Calculated properties

1. product complex of the gas-phase protolysis Rh(EtCp)(cod) + HI → Rh(cod)I + EtCpH, singlet; EtCpH: 1-ethylcyclopentadiene, cod: 1,5-cyclooctadiene: r²SCAN-D4//ωB97X-D3(BJ) (remark: not checked against measurements) ΔH(298 K) relative to separated reactants -41.5 kJ mol⁻¹
2. thermal atomic layer deposition of Ni on Ni(111) using NiCl2, O2 and H2, pulsed in that order, doses: 10 Pa for 2 s then 100 Pa for 10 s then 100 Pa for 10 s, with 5 s purges: a mean-field microkinetic model on rev-vdW-DF2 (worse than guessing on published processes) (remark: this model missed its lab check; growth may be false or begin too cold, as the functionals may put it too far downhill; may miss an oxide, with no Hubbard U; by-products leave only because the model's crowding weakens their binding; unlimited, CVD-like growth from an endless supply of gas) net GPC (Ni, 400 °C) 6.2 atoms/nm²